Task: estimate the r²SCAN+rVV10 result for gallium-doped ZrO₂, antipolar orthorhombic phase (Pbca), 6.25% of cation sites doped, 1.56% of oxygen sites vacant as compensation (polar-phase (111) in-plane lattice, ε∥ = -1%, this phase in its lowest-energy epitaxial orientation, single quasirandom Zr₃₀Ga₂O₆₃ supercell).
Answer: Bader charge of Ga (average) 2.01 e, Bader charge of Zr (average) 2.68 e and Bader charge of O (average) -1.34 e

Q: What does r²SCAN+rVV10 give for rock salt GaN with Li on 12.5% of the cation sites and Zr on 25% of the cation sites (stress-free, one quasi-random Ga30Zr12Li6N48 cell)?
A: The Bader charge of Ga (average) is 1.67 e, the Bader charge of Li (average) is 0.89 e, the Bader charge of Zr (average) is 2.39 e and the Bader charge of N (average) is -1.75 e.

Q: What does r²SCAN+rVV10 give for layered hexagonal GaN co-doped with 4.17 cat% Sr and 4.17 cat% Ti, held flat (zero stress, one Ga₄₄Sr₂Ti₂N₄₈ special quasirandom structure (SQS))?
A: The Bader charge of Ga (average) is 1.69 e, the Bader charge of Sr (average) is 1.40 e, the Bader charge of Ti (average) is 2.07 e and the Bader charge of N (average) is -1.70 e.